Crystal & Space group & Case & Functional & Remark & Result \\
\hline
MgAu2F8 & No. 14 & electrons in the conduction band & HSE06+SOC & - & Seebeck coefficient at 900 K (doping 1e+18 per cm³) -794 μV/K; Seebeck coefficient at 900 K (doping 1e+19 per cm³) -596 μV/K; Seebeck coefficient at 900 K (doping 1e+20 per cm³) -397 μV/K; Seebeck coefficient at 900 K (doping 1e+21 per cm³) -197 μV/K \\
Li4(O2)9 & No. 14 & - & r2SCAN & without LO-TO splitting & top optical phonon 1566 cm⁻¹ \\
Sr7CaPd2O12 & No. 155 & - & r2SCAN & - & electron Frohlich coupling 4.69; electron polaron binding 252 meV; hole Frohlich coupling 3.44; hole polaron binding 179 meV; hole polaron mass 3.9 m_e; mean longitudinal polar phonon 50 meV \\
15R-ZnS & - & - & r2SCAN & signs depend on the cell's orientation & Pockels coefficient (r33) -1.98 pm/V; Pockels coefficient (r13) 0.93 pm/V; Pockels coefficient (r51) 0.91 pm/V; Pockels coefficient (r22) -0.29 pm/V \\
Ba3Te2Se & No. 164 & p-type carriers & HSE06+SOC & - & Seebeck coefficient at 600 K (doping 1e+18 per cm³) 561 μV/K; Seebeck coefficient at 600 K (doping 1e+19 per cm³) 366 μV/K; Seebeck coefficient at 600 K (doping 1e+20 per cm³) 190 μV/K; Seebeck coefficient at 600 K (doping 1e+21 per cm³) 76 μV/K \\
MgGa2GeN4 & No. 121 & at 300 K & r2SCAN & - & cubic forces at classical thermal displacements percent of harmonic 14; four phonon percent of heat carrying phonons scattering 2; tunnelling percent of conductivity 0.00 \\
RuMo2Se4 & P-1 & electrons & r²SCAN+SOC & The undoped crystal's own electrons and holes change the coefficient by 10 μV/K or more up to 10¹⁸ per cm³ at 600 K and up to 10¹⁹ at 900 K, and the second set's often at heavier doping and lower temperature too. Those values hang on the gap, and on giving electrons and holes the same relaxation time. r2SCAN usually makes a gap too narrow. HSE06 gives these bands a gap of 0.85 eV & Seebeck coefficient at 600 K (doping 1e+18 per cm³) -401 μV/K; Seebeck coefficient at 600 K (doping 1e+19 per cm³) -421 μV/K; Seebeck coefficient at 600 K (doping 1e+20 per cm³) -239 μV/K; Seebeck coefficient at 600 K (doping 1e+21 per cm³) -93 μV/K \\
Ca4TbO(BO3)3 & Cm & - & r2SCAN & 4f levels left out & energy above hull 2 meV/atom; density 3.80 g/cm³ \\